Calculated properties

Q: What does r2SCAN+rVV10 give for SnBi in I-4m2?
A: The enthalpy of formation is 0.1 eV per atom.

Q: What does DFT (r2SCAN) give for NaFeVTe3 in P2_1/m?
A: The enthalpy of formation is -0.6 eV per atom.

Q: What does DFT (r2SCAN) give for Zr3RhPt2Zn2Al in Amm2?
A: The enthalpy of formation is -0.9 eV per atom.

Q: What does DFT (r2SCAN) give for Tl2CaIrO6 in P2_1/c?
A: The enthalpy of formation is -1.3 eV per atom.

Q: What does r2SCAN+rVV10 give for LiTlPuCl6 in P-31c?
A: The enthalpy of formation is -1.9 eV per atom.

Task: estimate the DFT (r2SCAN) result for TiMo3Mn2B4 in Amm2.
Answer: enthalpy of formation -0.6 eV per atom

Task: estimate the r2SCAN+rVV10 result for LaAcIn2Se4 in P2/m.
Answer: enthalpy of formation -1.5 eV per atom

Task: estimate the r2SCAN+U result for TiVO3 in P1.
Answer: enthalpy of formation -2.9 eV per atom

Q: What does DFT (r2SCAN) give for Mo6PtGa in Pm-3?
A: The enthalpy of formation is -0.2 eV per atom.

Task: estimate the DFT (r2SCAN) result for Ti2VPt5 in Ibam.
Answer: enthalpy of formation -0.9 eV per atom

Q: What does DFT (r2SCAN) give for Sc2MnAg in P4/mmm?
A: The enthalpy of formation is -0.2 eV per atom.

Task: estimate the DFT (r2SCAN) result for ordered Zr0.5Ti0.5Mn2 in R3m.
Answer: enthalpy of formation -0.1 eV per atom

Task: estimate the DFT (r2SCAN) result for Sc3Rh3Ga8 in Immm.
Answer: enthalpy of formation -0.7 eV per atom

Task: estimate the DFT (r2SCAN) result for Pd8AuSn6 in R-3.
Answer: enthalpy of formation -0.4 eV per atom

Task: estimate the DFT (r2SCAN) result for Ba5In2Ge in I4/mcm.
Answer: enthalpy of formation -0.5 eV per atom

Q: What does DFT (r2SCAN) give for La4PdAl in P2_1/m?
A: The enthalpy of formation is -0.4 eV per atom.

Task: estimate the DFT (r2SCAN) result for Sr2Zn3Ga in Cm.
Answer: enthalpy of formation -0.3 eV per atom

Task: estimate the DFT (r2SCAN) result for Ni2CuIn in I4/mmm.
Answer: enthalpy of formation -0.1 eV per atom

Q: What does DFT (r2SCAN) give for In9Ga2Sn in P4/mmm?
A: The enthalpy of formation is 0.1 eV per atom.

Q: What does DFT (r2SCAN) give for RhSn4 in I4_1/acd?
A: The enthalpy of formation is -0.2 eV per atom.

Task: estimate the DFT (r2SCAN) result for Ba3Pd3Al in Cmcm.
Answer: enthalpy of formation -0.6 eV per atom

Task: estimate the DFT (r2SCAN) result for CaNi6B4 in P-3m1.
Answer: enthalpy of formation -0.3 eV per atom

Q: What does DFT (r2SCAN) give for CaPdAuSn2 in P4/nmm?
A: The enthalpy of formation is -0.6 eV per atom.

Task: estimate the r2SCAN+rVV10 result for K4SnBr6 in R-3c.
Answer: enthalpy of formation -1.7 eV per atom